DFT results

Within r²SCAN, the PtTl/a-HfO2 interface (remark: a learned potential made the glass; this method failed a lab check: effective work function on HfO₂) is found to have a WF_eff of 4.235 eV.
the crystalline Mo3VC4/a-Al2O3 interface was studied in r²SCAN (remark: a learned potential made the glass; this method failed its lab check), where its WF_eff equals 4.229 eV.
the Cd3Bi/a-HfO2 interface was studied in r²SCAN (remark: a learned potential made the glass; this method failed a lab check: effective work function on HfO₂), where its WF_eff equals 3.946 eV.
Within r²SCAN, the CoPt/a-Al2O3 interface (remark: a learned potential made the glass; this method failed a lab check: effective work function on HfO₂) is found to have a WF_eff of 5.002 eV.
the crystalline AlTa/a-Al2O3 interface, with 4.5 interfacial O atoms per nm² was studied in r²SCAN (remark: a learned potential made the glass; this method failed its lab check), where its WF_eff equals 3.694 eV.
Within r²SCAN, the crystalline Ta3HfC4/a-Al2O3 interface, with 2 interfacial O atoms per nm² (remark: a learned potential made the glass; this method failed its lab check) is found to have a WF_eff of 4.810 eV.
the crystalline Rh3Zr/a-HfO2 interface was studied in r²SCAN (remark: a learned potential made the glass; this method failed its lab check), where its WF_eff equals 4.366 eV.
Within r²SCAN, the RuSc/a-ZrO2 interface (remark: a learned potential made the glass; this method failed a lab check: effective work function on HfO₂) is found to have a WF_eff of 3.724 eV.
Within r²SCAN, the largely disordered AlBa/a-ZrO2 interface, with 4.5 interfacial O atoms per nm² (remark: a learned potential made the glass; this method failed its lab check) is found to have a WF_eff of 3.513 eV.
the crystalline Rh3Ru/a-ZrO2 interface, with 4.5 interfacial O atoms per nm² was studied in r²SCAN (remark: a learned potential made the glass; this method failed its lab check), where its WF_eff equals 5.303 eV.
the AgMo/a-HfO2 interface was studied in r²SCAN (remark: a learned potential made the glass; this method failed a lab check: effective work function on HfO₂), where its WF_eff equals 3.939 eV.
Within r²SCAN, largely disordered AlHf on amorphous Al2O3 with 2 O/nm² between them (remark: a learned potential made the glass; this method failed its lab check) is found to have a WF_eff of 3.456 eV.
the BeNi/a-Al2O3 interface was studied in r²SCAN (remark: a learned potential made the glass; this method failed a lab check: effective work function on HfO₂), where its WF_eff equals 3.970 eV.
Within r²SCAN, TaY on amorphous Al2O3 (remark: a learned potential made the glass; this method failed a lab check: effective work function on HfO₂) is found to have a WF_eff of 3.447 eV.
the Ba3Be/a-Al2O3 interface was studied in r²SCAN (remark: a learned potential made the glass; this method failed a lab check: effective work function on HfO₂), where its WF_eff equals 3.279 eV.
the largely disordered Ir3Lu/a-Al2O3 interface, with 7 interfacial O atoms per nm² was studied in r²SCAN (remark: a learned potential made the glass; this method failed its lab check), where its WF_eff equals 5.172 eV.
Within r²SCAN, crystalline PtTa on amorphous Al2O3 (remark: a learned potential made the glass; this method failed its lab check) is found to have a WF_eff of 4.278 eV.
the largely disordered Mg3Nb/a-HfO2 interface, with 4.5 interfacial O atoms per nm² was studied in r²SCAN (remark: a learned potential made the glass; this method failed its lab check), where its WF_eff equals 3.476 eV.
Within r²SCAN, crystalline Al3Mg on amorphous Al2O3 with 2 O/nm² between them (remark: a learned potential made the glass; this method failed its lab check) is found to have a WF_eff of 3.190 eV.
the Bi3Tl/a-HfO2 interface was studied in r²SCAN (remark: a learned potential made the glass; this method failed a lab check: effective work function on HfO₂), where its WF_eff equals 4.198 eV.
Within r²SCAN, the crystalline TaZn/a-HfO2 interface, with 7 interfacial O atoms per nm² (remark: a learned potential made the glass; this method failed its lab check) is found to have a WF_eff of 4.054 eV.
Within r²SCAN, crystalline Cu3Pt on amorphous ZrO2 with 7 O/nm² between them (remark: a learned potential made the glass; this method failed its lab check) is found to have a WF_eff of 5.774 eV.
the crystalline Nb3W/a-ZrO2 interface, with 7 interfacial O atoms per nm² was studied in r²SCAN (remark: a learned potential made the glass; this method failed its lab check), where its WF_eff equals 3.963 eV.
Within r²SCAN, the crystalline Ta3YN4/a-HfO2 interface, with 2 interfacial O atoms per nm² (remark: a learned potential made the glass; this method failed its lab check) is found to have a WF_eff of 3.683 eV.